[SevenNet-0 (machine-learned potential)] rhombohedral Zn2ScGa3O8 (space group R-3m, rhombohedral): compression modulus = 156 GPa
[DFT (PBEsol)] TiWZn4 (space group P4/mmm): compression modulus = 140 GPa